{"compound": "(111)-oriented alpha-Sn surface", "space_group": "Fd-3m", "system": "15.1 Å film, hydrogen-capped", "method": "DFT (PBEsol)", "distance between the slab's top and bottom atomic planes, not counting H [angstrom]": 12.13, "smallest separation between two non-hydrogen atoms [angstrom]": 2.815}
{"compound": "SnSiGe2", "space_group": "P3m1", "system": "(11-20) surface, 4.2 Å film, hydrogen-capped", "method": "DFT (PBE)", "distance between the slab's top and bottom atomic planes, not counting H [angstrom]": 2.211, "smallest separation between two non-hydrogen atoms [angstrom]": 2.408}
{"compound": "Ge3Si", "space_group": "P63mc", "system": "(10-10) surface, 7.0 Å film, hydrogen-capped", "method": "DFT (PBE)", "distance between the slab's top and bottom atomic planes, not counting H [angstrom]": 5.732, "smallest separation between two non-hydrogen atoms [angstrom]": 2.417}
{"compound": "(11-20)-oriented SnSi2Ge3 surface", "space_group": "P3m1", "system": "6.1 Å film, hydrogen-capped", "method": "DFT (PBEsol)", "distance between the slab's top and bottom atomic planes, not counting H [angstrom]": 4.320, "smallest separation between two non-hydrogen atoms [angstrom]": 2.386}
{"compound": "(001)-oriented Ge2Si3 surface", "space_group": "C2/m", "system": "16.0 Å film, hydrogen-capped", "method": "DFT (PBEsol)", "distance between the slab's top and bottom atomic planes, not counting H [angstrom]": 15.13, "smallest separation between two non-hydrogen atoms [angstrom]": 2.348}
{"compound": "(100)-oriented GeSi5 surface", "space_group": "Imm2", "system": "7.8 Å film, hydrogen-capped", "method": "r2SCAN meta-GGA", "distance between the slab's top and bottom atomic planes, not counting H [angstrom]": 5.799, "smallest separation between two non-hydrogen atoms [angstrom]": 2.341}
{"compound": "SnSi2", "space_group": "Imma", "system": "(110) surface, 9.7 Å film, hydrogen-capped", "method": "DFT (PBE)", "distance between the slab's top and bottom atomic planes, not counting H [angstrom]": 9.047, "smallest separation between two non-hydrogen atoms [angstrom]": 2.359}
{"compound": "(10-10)-oriented hexagonal-diamond Ge surface", "space_group": "P63/mmc", "system": "10.4 Å film, hydrogen-capped", "method": "DFT (PBEsol)", "distance between the slab's top and bottom atomic planes, not counting H [angstrom]": 7.988, "smallest separation between two non-hydrogen atoms [angstrom]": 2.444}
{"compound": "(100)-oriented Ge2Si surface", "space_group": "Pmn21", "system": "7.8 Å film, hydrogen-capped", "method": "DFT-LDA", "distance between the slab's top and bottom atomic planes, not counting H [angstrom]": 5.895, "smallest separation between two non-hydrogen atoms [angstrom]": 2.371}
{"compound": "GeSiC2", "space_group": "R3m", "system": "(11-20) surface, 7.9 Å film, hydrogen-capped", "method": "DFT (PBEsol)", "distance between the slab's top and bottom atomic planes, not counting H [angstrom]": 6.395, "smallest separation between two non-hydrogen atoms [angstrom]": 1.870}
{"compound": "(010)-oriented Si3Ge2Sn surface", "space_group": "Imm2", "system": "6.0 Å film, hydrogen-capped", "method": "DFT (PBEsol)", "distance between the slab's top and bottom atomic planes, not counting H [angstrom]": 4.120, "smallest separation between two non-hydrogen atoms [angstrom]": 2.380}
{"compound": "(11-20)-oriented Si2GeSn surface", "space_group": "R3m", "system": "6.2 Å film, hydrogen-capped", "method": "DFT (PBE)", "distance between the slab's top and bottom atomic planes, not counting H [angstrom]": 4.338, "smallest separation between two non-hydrogen atoms [angstrom]": 2.377}